Calculated properties

PBE gives BaZn4Si3 (P4/mmm) a lowest optical phonon frequency at Γ (imaginary shown as negative) of 63.76 cm⁻¹. SevenNet-l3i5 (machine-learned potential) predicts that AlB5P6 (Cm) has a lowest optical phonon frequency at Γ (imaginary shown as negative) of 177.4 cm⁻¹. GFN1-xTB (tight binding) predicts that TaMo3Se8 (Imm2) has a lowest optical phonon frequency at Γ (imaginary shown as negative) of 14.60 cm⁻¹. SevenNet-l3i5 (machine-learned potential) gives CdZn5SeTe5 (P3m1) a lowest optical phonon frequency at Γ (imaginary shown as negative) of 22.62 cm⁻¹. PET-MAD-S 1.6 (machine-learned potential) predicts that Lu2AlAs3 (P-6m2) has a lowest optical phonon frequency at Γ (imaginary shown as negative) of 44.24 cm⁻¹. PBE gives TiSi3O8 (Immm) a lowest optical phonon frequency at Γ (imaginary shown as negative) of 105.4 cm⁻¹ and an average high-frequency dielectric constant of 4.585. PBE+D3(BJ) gives an ultrathin sheet of MgCaCl4 (remark: doubtful) a lowest optical phonon frequency at Γ (imaginary shown as negative) of 62.37 cm⁻¹. MACE-MPA-0 (machine-learned potential) gives BaNi2PAs (P4mm) a lowest optical phonon frequency at Γ (imaginary shown as negative) of 94.68 cm⁻¹. PET-OMAD-S+D3(BJ) (machine-learned potential) gives In3P2Sb (P3m1) a lowest optical phonon frequency at Γ (imaginary shown as negative) of 38.00 cm⁻¹. PBEsol gives wurtzite AlN (P63mc) a lowest optical phonon frequency at Γ (imaginary shown as negative) of 234.9 cm⁻¹. PBE+D3(BJ) predicts that 2H-WSe2 (P63/mmc) (under biaxial strain of +4.5% in the (0001) plane) has a lowest optical phonon frequency at Γ (imaginary shown as negative) of 24.25 cm⁻¹. CHGNet 0.3.0 (machine-learned potential) predicts that chalcopyrite AgGaS2 (I-42d) has a lowest optical phonon frequency at Γ (imaginary shown as negative) of 34.86 cm⁻¹. PET-OMat-S (machine-learned potential) predicts that ScAlN2 (P4/mmm) has a lowest optical phonon frequency at Γ (imaginary shown as negative) of 148.5 cm⁻¹. vdW-DF-cx gives SrBaZr2O6 (Amm2) (remark: doubtful) a lowest optical phonon frequency at Γ (imaginary shown as negative) of 31.05 cm⁻¹. GFN1-xTB (tight binding) predicts that WMoSe4 (P-6m2) (uniaxial strain ε = -0.75% along [0001]) has a lowest optical phonon frequency at Γ (imaginary shown as negative) of 21.90 cm⁻¹. PBE predicts that HgTe (P3221) has a lowest optical phonon frequency at Γ (imaginary shown as negative) of 16.94 cm⁻¹. MACE-MPA-0 (machine-learned potential) predicts that Sn2Ge5Si5 (Pm) has a lowest optical phonon frequency at Γ (imaginary shown as negative) of 60.63 cm⁻¹. PBEsol predicts that LaYO3 (P3m1) (uniaxial ε_[0001] = +1.5%, ε⊥ = 0) has a lowest optical phonon frequency at Γ (imaginary shown as negative) of 115.8 cm⁻¹. PET-OMAD-S (machine-learned potential) predicts that InGaNSb (Pmm2) has a lowest optical phonon frequency at Γ (imaginary shown as negative) of 62.34 cm⁻¹. LDA predicts that hcp Pt (P63/mmc) has a lowest optical phonon frequency at Γ (imaginary shown as negative) of 20.40 cm⁻¹. PBEsol gives alpha-B6O (uniaxial strain ε = +0.8% along [1-100]) a lowest optical phonon frequency at Γ (imaginary shown as negative) of 370.1 cm⁻¹, an average high-frequency dielectric constant of 5.829 and a zero-frequency electronic refractive index (directional average) of 2.414. PBEsol gives SrHfO3 (R3m) (pressure: 10 GPa) (remark: doubtful) a lowest optical phonon frequency at Γ (imaginary shown as negative) of -28.25 cm⁻¹. SevenNet-l3i5+D3(BJ) (machine-learned potential) gives NaLiAl2O4 (C2/m) (shear strain of +3.6% between the [001] and [010] directions) a lowest optical phonon frequency at Γ (imaginary shown as negative) of 203.5 cm⁻¹. PBE predicts that CaF2 (Fm-3m) has a lowest optical phonon frequency at Γ (imaginary shown as negative) of 229.7 cm⁻¹. MACE-MPA-0 (machine-learned potential) predicts that RhCuAl4 (P4/mmm) has a lowest optical phonon frequency at Γ (imaginary shown as negative) of 97.25 cm⁻¹. PBE predicts that chalcopyrite AgAlSe2 has a lowest optical phonon frequency at Γ (imaginary shown as negative) of 29.04 cm⁻¹. LDA predicts that InLiO (P4/mmm) (+1% biaxial strain in the (001) plane) has a lowest optical phonon frequency at Γ (imaginary shown as negative) of 72.85 cm⁻¹. SevenNet-0 (machine-learned potential) predicts that SrPbTi2O6 (Imm2) has a lowest optical phonon frequency at Γ (imaginary shown as negative) of -41.45 cm⁻¹. MACE-MPA-0 (machine-learned potential) predicts that Co2Ni2GeSi3 (Pm) has a lowest optical phonon frequency at Γ (imaginary shown as negative) of 143.2 cm⁻¹. PBEsol predicts that corundum-type In2O3 (under biaxial strain of -2.4% in the (0001) plane) has a lowest optical phonon frequency at Γ (imaginary shown as negative) of 123.4 cm⁻¹. PBEsol gives Al2PAs (R3m) a lowest optical phonon frequency at Γ (imaginary shown as negative) of 86.12 cm⁻¹. PBE+D4 gives MgI2 (R-3m) (under biaxial strain of -1.6% in the (0001) plane) a lowest optical phonon frequency at Γ (imaginary shown as negative) of 65.71 cm⁻¹.